Simulation summary

Within PET-OMAD-S (machine-learned potential), ScIn2N3 [Imm2] is found to have a modulus of rigidity (Hill average) of 44.37 GPa, a Young's modulus (Voigt–Reuss–Hill average) of 119.8 GPa, a Poisson's ratio (Hill) of 0.350, a longitudinal acoustic velocity (polycrystalline average) of 5.757 km/s, a polycrystalline transverse sound velocity of 2.762 km/s and a Debye temperature from elastic constants of 374.4 K.
orthorhombic SnHf2SiO8 [Cmmm, orthorhombic] was studied in DFT-PBEsol, where its harmonic average of the effective mass of holes over crystal directions equals 1.806 m0, its modulus of rigidity (Hill average) equals 115.3 GPa, its Young's modulus (Voigt–Reuss–Hill average) equals 296.2 GPa, its Poisson's ratio (Hill) equals 0.285 and its longitudinal acoustic velocity (polycrystalline average) equals 6.987 km/s.
orthorhombic PtGeSi [Imm2, orthorhombic] was studied in LAK, where its atomic volume equals 16.7 Å^3/atom.
trigonal Ga5AlSb6 [P31m, trigonal] was studied in DFT-r2SCAN, where its lowest optical phonon frequency at Γ (imaginary shown as negative) equals 43.96 cm-1, its κl,avg (300 K) equals 30.50 W/(m K), its lattice thermal conductivity perpendicular to the c axis at 300 K equals 30.41 W/(m K), its c-axis lattice thermal conductivity at 300 K equals 30.67 W/(m K) and its orientation-averaged phonon thermal conductivity at 300 K for isotopically pure material equals 31.05 W/(m K).
Within HSEsol, tetragonal Co5PtNi2 [I4/mmm, tetragonal] is found to have a calculated VBM–CBM gap of 0.00 eV.
monoclinic Ga2SeS2 [Cm, monoclinic] was studied in DFT-HSE06, where its largest normal-mode wavenumber at the simulation cell's Brillouin-zone center equals 425.6 cm-1 and its energy relative to the composition-weighted average of Ga2S3 and Ga2Se3 in their Cm forms equals 4.549 meV atom⁻¹.
HfPtSi [F-43m] was studied in DFT-r2SCAN, where its bulk modulus B0 equals 177 GPa.
orthorhombic Cu2CdHfSe2Te2 [Fmm2, orthorhombic] was studied in DFT-r2SCAN, where its cell parameter a equals 8.518 angstrom, its cell length b equals 8.576 angstrom, its lattice parameter c equals 11.86 angstrom, its density equals 6.372 g/cm³, its average nearest-neighbor distance equals 2.526 angstrom and its minimum first-shell distance around Hf equals 2.536 angstrom.